First-principles data

Crystal & Space group & System & Functional & Remark & Calculated band gap [eV] \\
\hline
Sn2SiGe2 & Cm & - & LAK & doubtful: so small a gap may close between the k-points & 0.10 \\
orthorhombic Ga$_3$AlPBi$_3$ & Pmm2, No. 25 & - & vdW-DF3-opt1 & - & 0.00 \\
tetragonal TiTaNiGa$_5$ & P4/mmm, No. 123 & same cell size and shape as TiTaNiAl$_5$ & HSE12 & - & 0.00 \\
TaCoSe5 & Cmcm & - & HSE06 & - & 0.00 \\
trigonal BaRhO$_6$I & P312, No. 149 & - & HSE06 & doubtful: two programs disagree under PBEsol & 3.69 \\
orthorhombic CaGa$_2$Se$_2$Te$_2$ & Cccm, No. 66 & (001) plane strained biaxially by +1.2% & HSE06 & - & 1.76 \\
KNbO3 & P4mm & -1% biaxial strain in the (110) plane & DD-RSH-CAM & - & 3.78 \\
Li2BaSiO4 & I-42m & - & DD-r2SCANH & - & 8.10 \\
tetragonal ScPt$_2$Zn$_2$ & P4/mmm, No. 123 & - & optPBE-vdW & - & 0.00 \\
monoclinic CoFe$_2$Se$_4$ & C2/m, No. 12 & - & PBEsol & - & 0.00 \\
tetragonal BaHgAsF & P4/nmm, No. 129 & under an applied pressure of 3 GPa & HSE06 & - & 0.27 \\
orthorhombic Ru$_2$Ni$_3$Ag$_3$ & Pmm2, No. 25 & - & HSE06 & - & 0.00 \\
monoclinic Pd$_3$Se$_4$ & C2/m, No. 12 & - & GAM & - & 0.00 \\
orthorhombic WRu$_2$Co & Pmm2, No. 25 & same cell size and shape as NbRu$_2$Co & HSE06 & - & 0.00 \\
tetragonal Sr$_2$Mn$_3$Sb$_2$O$_2$ & I4/mmm, No. 139 & magnetic ordering: ferromagnetic & HSE06 & - & 0.00 \\
orthorhombic Co$_2$Ni$_2$Cu$_3$ & Imm2, No. 44 & under an applied pressure of 16 GPa & optB88-vdW & - & 0.00 \\